Computed values

compound	symmetry	theory	specific surface energy [J m⁻²]
monoclinic CrSr8Ba7O16(20-3)	C2/m	r²SCAN	0.6